Computed values

monoclinic InGaAlN3 (space group No. 8); DFT (PBEsol); volume: 12.3 Å³ per atom
tetragonal BaCuTeF(100) surface (space group No. 129), 8.6-Å-thick slab; MS2 (remark: doubtful: it includes the strain energy of another functional's geometry); surface energy: 0.35 J/m²